Calculated properties

Crystal & Space group & Functional & Remark & Average altermagnetic spin splitting (HSE06) [eV] \\
\hline
Fe$_{2}$SiSe$_{4}$ & #62 & a study of an altermagnet's splitting in HSE06 (with r2SCAN's k-mesh correction) & from a coarse k-mesh & 0.024 \\
tetragonal iron(II) chromite & - & a test of r2SCAN+U's magnetic order (no splitting calculated) & - & 0.000 \\
Sr$_{2}$CuFeN$_{2}$ & #136 & a test of r2SCAN's magnetic order (no splitting calculated) & - & 0.000 \\
V$_{3}$O$_{4}$ & #109 & a study of an altermagnet's splitting in HSE06 (with r2SCAN+U's k-mesh correction) & - & 0.083 \\